{"compound": "bare Si0.5Ge0.5(100), with buckled dimers (p(2×2))", "system": "recoil ejection of Si from the surface, kick 50° from the outward normal at a random open azimuth to the Si atom, which has 3 Si-Ge bonds to the surface and lies 0.88 Å below the highest atom, 1.22 nm² cell at 0 K, one trajectory after a recoil of 7.029 eV", "method": "r2SCAN molecular dynamics", "ΔPE at 115.31 fs [eV]": 5.57, "ΔPE at 148.07 fs [eV]": 5.63}
{"compound": "Cl on O's site in amorphous In-Ga oxide (In:Ga = 3:1)", "system": "at an O site originally bonded to Ga at 1.93 Å, In at 2.14 Å, In at 2.16 Å, In at 2.27 Å, Fermi level at the conduction band minimum, against ½Cl2 and ½O2", "method": "DFT (r2SCAN)", "remark": "a learned potential made the glass; not checked against measurements; one site in one model", "ΔE_f (charge +1) [eV]": 2.09}